First-principles data

Within hybrid DFT (HSE06), a (010) surface slab of W₂Ga₂Al₇ (about 12 Å thick (on the ordered crystal's own axes)) is found to have a calculated VBM–CBM gap of 0.00 eV.
The (001) surface of TaNb2W8 (C2/m) (6.9 Å film) was studied in vdW-DF-cx, where its calculated VBM–CBM gap equals 0.00 eV.
Within optB88-vdW, a neutral vacant ruthenium site (VRu) in LaRuIn₅ (P4/mmm) (28-atom cell) is found to have a density of states N(E) averaged over approximately E_F ± 0.4 eV of 0.417 states/eV per atom.
Within DFT (PBEsol), a manganese-on-iron substitution (MnFe) in L12 FePd₃ (1 in 8) is found to have a density of states N(E) averaged over approximately E_F ± 0.4 eV of 0.958 states/eV per atom, a spin polarisation of the electronic states near the Fermi level of -43.87 %, a cell spin magnetic moment of 34.07 μ_B and a largest local spin magnetic moment μ_spin of 3.889 μ_B.
A neutral vacant sodium site (VNa) in NaNiSO₄F (C2/c) (32-atom cell, from the pure elements) was studied in DFT (r2SCAN) (remark: not the ground state), where its E_form equals 4.87 eV.
Within DFT (r2SCAN), a neutral vacant tin site (VSn) (site 1 of 2) in ScPd₁₂Sn₃ (P4/mmm) (32-atom cell) is found to have a density of states N(E) averaged over approximately E_F ± 0.4 eV of 0.620 states/eV per atom.
A neutral vacant tungsten site (VW) (site 2 of 3) in HfW₃N₂ (P4mm) (24-atom cell, from the pure elements) was studied in DFT (PBEsol), where its E_form equals 2.68 eV.
Within DFT (r2SCAN), the (100) ScAlGe surface (Cmcm) (9.8 Å film) is found to have a calculated VBM–CBM gap of 0.00 eV.